DFT results

| crystal | symmetry | case | theory | remark | result |
|---|---|---|---|---|---|
| TiMo2NbTe3Se5 | Pm, monoclinic | - | optB88-vdW | doubtful: it includes the strain energy of another functional's geometry | energy of mixing from TiMo2NbSe8 and TiMo2NbTe8 in the Pmm2 structure 12.54 meV/atom |
| Sr2MgPd3Ge4 | P-4m2, tetragonal | - | HSE06 hybrid DFT | - | density of states within about 0.4 eV of the Fermi level 0.392 states/eV per atom |
| SrNi2Ga2 | - | thin film exposing the (001) face, about 9 Å thick (on the ordered crystal's own axes), with Pt for the outermost Ni | DFT (PBEsol) | - | work function 3.98 eV |
| (010)-oriented SrSiO3 surface | Pna2_1, orthorhombic | 22.5 Å film | r²SCAN+D3(BJ)-ATM | - | ionization potential 5.67 eV |
| BSeS | P-1 | - | r2SCAN meta-GGA | doubtful | electron effective mass 2.50 m_e |
| Zn8SeTe7 | Pmm2, orthorhombic | - | PET-OMat-S (machine-learned potential) | - | formation energy -0.50 eV/atom |
| (010)-oriented La2Co2Ge2N surface | C2/m, monoclinic | 9.8 Å film | vdW-DF3-opt2 | - | work function 3.89 eV |
| RuAl3 | P4_2/mnm, tetragonal | - | HSE06 hybrid DFT | doubtful: it includes the strain energy of another functional's geometry | formation energy -0.66 eV/atom |
| Au14ZnIn | P4/mmm, tetragonal | - | HSE06 hybrid DFT | - | density of states within about 0.4 eV of the Fermi level 0.273 states/eV per atom |
| LaBiO3 | Pnma, orthorhombic | - | DFT-LDA | doubtful | electron effective mass 0.94 m_e |
| MgHgZnS3 | Imm2, orthorhombic | - | PET-OMat-S+D3(BJ) (machine-learned potential) | - | volume 22.4 Å³/atom |
| Hf2N | P-3m1, trigonal | - | OFR2 | - | density of states within about 0.4 eV of the Fermi level 0.644 states/eV per atom |
| Ge2SnSi3C6 | P1 | - | r2SCAN meta-GGA | - | volume 12.2 Å³/atom |
| Y4N2STe2 | C2/m, monoclinic | - | DFT-LDA | - | electron effective mass 0.56 m_e |
| TaNbW6 | Cmmm, orthorhombic | Ta_Nb[0] defect, 32-atom cell | r²SCAN+D3(BJ)-ATM | - | density of states within about 0.4 eV of the Fermi level 0.391 states/eV per atom |
| Sr7Bi3O2 | I4/mmm | Ba substituting for Sr (site 3 of 3), 1 in 14 | HSE12 | - | density of states within about 0.4 eV of the Fermi level 0.347 states/eV per atom |
| (010)-oriented InGa2P2Sb surface | Imm2, orthorhombic | 8.2 Å film | r2SCAN meta-GGA | - | surface energy 0.65 J/m2 |
| WMo2STe4Se | Cm, monoclinic | - | rev-vdW-DF2 | - | formation energy -0.38 eV/atom |
| Li3Tl2Br5 | C2/m | (010) surface, 6.3 Å film | r2SCAN meta-GGA | - | theoretical band gap 3.62 eV |
| LaFe4Al8 | I4/mmm, tetragonal | V_Al[0] defect (10-fold site), 26-atom cell | r2SCAN meta-GGA | - | mean outward shift of the defect site's first shell of neighbours -0.026 Å; largest shift of a host atom 0.153 Å |
| Zr3PAs | Cmcm, orthorhombic | - | HISS | - | volume 19.9 Å³/atom |
| Cs2AsP2 | C2/m, monoclinic | - | vdW-DF3-opt1 | - | formation energy -0.51 eV/atom |
| PtPdZn4 | - | (100) film, about 8 Å thick (on the ordered crystal's own axes) | rVV10 | - | density of states within about 0.2 eV of the Fermi level 0.317 states/eV per atom |
| (001)-oriented Ni4Au3 surface | I4/mmm, tetragonal | 12.1 Å film | r2SCAN meta-GGA | - | magnetic moment 0.44 μB/atom |
| CaPtCuGa2 | I-4m2, tetragonal | - | r²SCAN+D3(BJ)+SOC | - | density of states within about 0.4 eV of the Fermi level 0.441 states/eV per atom |
| Y5Zr3N8 | R-3m, rhombohedral | V_N[0] defect (next to 3 Y and 3 Zr), 32-atom cell, from the pure elements | r²SCAN+SOC | doubtful: it includes the strain energy of another functional's geometry | formation energy 4.33 eV |
| Ba2Pd4SbS7 | P1 | middle pair | r2SCAN meta-GGA | doubtful: the reference from which the result counts may be unsound | interaction energy of the pair (negative for attraction) -0.626 eV |
| (010)-oriented Ca5As4P4 surface | C2/m, monoclinic | 18.1 Å film | DFT (PBEsol) | - | surface energy 0.64 J/m2 |
| (100)-oriented SrMg2PtGe surface | I4mm, tetragonal | 6.6 Å film | DFT (PBEsol) | - | surface energy 1.07 J/m2 |
| Li2SeI6 | R-3, rhombohedral | two-dimensional crystal, 1 layer | DFT-LDA | - | ionization potential 6.49 eV |
| Cu2ZnGeTe4 | I-42m, tetragonal | Be_Cu defect, 1 in 8 | r2SCAN meta-GGA | - | lattice constant a 6.042 Å; lattice constant c 11.94 Å; mean distance from the doped site to its 4 nearest neighbours 2.489 Å; change in volume per atom 0.079 % |
| NbWV2S8 | P3m1, trigonal | O_i[0] defect, 36-atom cell | PBEsol+DMFT | - | largest lasting moment of a d shell in the paramagnet 0.853 μB; largest instantaneous moment of a d shell 1.897 μB |